Calculated properties

a (11-20)-oriented rhombohedral calcium gallium arsenide CaGa2As2 surface in R-3m, rhombohedral (6.1 Å film) was studied in rev-vdW-DF2 (remark: doubtful), where its vacuum work function equals 4.11 eV.
Within PBEsol, a (10-10)-oriented AlCV2 MAX phase surface in P63/mmc, hexagonal (10.0 Å film) is found to have a vacuum work function of 3.91 eV.
Within PBEsol, a film with its surfaces parallel to the (0001) planes of intermetallic Al3Ni2 (about 10 Å thick, with In for the outermost Al) is found to have a vacuum work function of 3.99 eV.
Within PBE, a (110)-oriented Ir surface (4.1 Å film) is found to have a vacuum work function of 4.82 eV. As measured, the (110) surface of Ir (Fm-3m) has a work function of 5.42 eV (fcc, single crystal, (110) face, field emission retarding potential).
A (110) film of HfNiSi (about 10 Å thick (on the ordered crystal's own axes), with Sc for the outermost Hf) was studied in PBE, where its vacuum work function equals 3.69 eV.
Within r2SCAN+D3(BJ), a 2D slab of monoclinic MoSeTe in P21/m, monoclinic (5 layers) is found to have a vacuum work function of 4.79 eV.
Within LDA, a 2D slab of rhombohedral niobium sulfide NbS2 in R-3m, rhombohedral (1 layer) is found to have a vacuum work function of 5.53 eV.
A film with its surfaces parallel to the (0001) planes of intermetallic Ni2In3 (about 10 Å thick, with Au for the outermost In) was studied in PBEsol, where its vacuum work function equals 4.72 eV.
a (100)-oriented MnP-type NiSi surface (10.4 Å film) was studied in PBEsol, where its vacuum work function equals 4.90 eV. When NiSi (Pnma) is measured, the work function is 4.84 eV (approximate value).
A (001) film of Cu (about 7 Å thick) was studied in r2SCAN+D3(BJ), where its vacuum work function equals 4.57 eV.
Within PBE, a (10-10)-oriented trigonal intermetallic Ni6AuCu2Sn3 surface in P-3m1, trigonal (10.9 Å film) is found to have a vacuum work function of 4.53 eV.
The (110) surface of WMoSi4 in Cmme (5.9 Å film) was studied in PBE, where its vacuum work function equals 4.82 eV.